Calculated properties

Calculations on Zn7Sb2O12 (C2/c) with r2SCAN yield an E_hull of 17 meV atom⁻¹, a cohesion energy of 3.97 eV atom⁻¹, a density ρ of 6.23 g/cm3 and a formation enthalpy with spin-orbit coupling of -1.609 eV atom⁻¹.

With r2SCAN+rVV10, we obtain for Ba4InTe5 (I4) a modulus of rigidity (G) of 15.4 GPa, a Young modulus of 39.6 GPa, a Poisson's coefficient ν of 0.28, a density ρ of 5.23 g/cm3, a B of 30.6 GPa and a Ranganathan–Ostoja-Starzewski anisotropy index of 1.6.

With r2SCAN, we obtain for Zr3NbAl8 (R3m) a mean Zr Bader volume of 16.9 Å3, a mean Nb Bader volume of 20.2 Å3 and a mean Al Bader volume of 16.8 Å3.

Calculations on Cs2LiRuBr6 (P-3m1) with r2SCAN+rVV10 yield a modulus of rigidity (G) of 8.5 GPa, a Young modulus of 21.9 GPa, a Poisson's coefficient ν of 0.29, a density ρ of 4.68 g/cm3, a B of 17.6 GPa and a Ranganathan–Ostoja-Starzewski anisotropy index of 1.2.

Calculations on Cm2SCl4 (C2/c) with r2SCAN yield a centroid of the occupied Cl 3p PDOS (E_VBM = 0) of -2.42 eV.

With r2SCAN+rVV10, we obtain for C10H11BrO2 (P21) an E_hull of 231 meV atom⁻¹, a cohesion energy of 4.74 eV atom⁻¹ and a density ρ of 1.79 g/cm3.

With r2SCAN with spin–orbit coupling, we obtain for strontium selenide (P63/mmc) a spin-splitting energy ΔE (VB) of 0.00 meV, a spin-splitting coefficient α_VB of 0.00 eV Å, a conduction-band spin splitting of 0.00 meV and a spin-splitting strength α in the conduction band of 0.00 eV Å.

Calculations on RbLaMo2O8 (P4/nnc) with r2SCAN yield a band gap pressure coefficient of -52.6 meV/GPa, a calculated volumetric deformation potential of the energy gap of 2.25 eV, a calculated V(∂E_g^dir/∂V) of 2.84 eV and a B of 42.8 GPa.

Calculations on CeNi2Al3 (P6/mmm) with r2SCAN yield a number of electrons in occupied 3p states per Al atom of 2.3 and an occupied Al 3p band center relative to the Fermi level of -3.19 eV.

With r2SCAN, we obtain for Ce3Tl5 (Cmcm) a resistivity–mean free path product along the worst axis of 37.0 ×10⁻¹⁶ Ω m².

Calculations on CrPt9Sn2 (P4/mmm) with r2SCAN yield a ΔE_f of -0.35 eV atom⁻¹.

With r2SCAN+rVV10, we obtain for Ce2AuS4 (C2/m) a calculated band-gap energy (incl. SOC) of 0.00 eV.

Calculations on NiSn2F6 (C2/c) with r2SCAN+U yield an EFG tensor eigenvalue V_zz for Ni of -0.61 ×10²¹ V/m², an electric field gradient asymmetry η at the nickel nucleus of 0.41, a magnitude of C_Q(Ni) of 2.37 MHz, a max. NQR freq. (Ni) of 1.22 MHz, an EFG tensor eigenvalue V_zz for Sn of -19.1 ×10²¹ V/m² and an electric field gradient asymmetry η at the tin nucleus of 0.45.

Calculations on Sr2PtZn6 (P-3m1) with r2SCAN yield a ΔE_f of -0.35 eV atom⁻¹.

Calculations on C32H20Cl4Cu2N2O8 (C2/m) with r2SCAN+rVV10 yield a m_h* along b of 1.1 m₀.

With r2SCAN, we obtain for V5Ru3 (Cmmm) a free-carrier plasma energy without interband screening of 4.43 eV, a lowest of the three principal unscreened plasma energies of 4.08 eV, a lowest plasmon frequency of 10.79 eV, a total solar absorptance of an opaque surface of 35 %, a fraction of daylight transmitted by a 10-nm-thick film of 11 % and a spectral extent of optical hyperbolicity of 0.00 eV.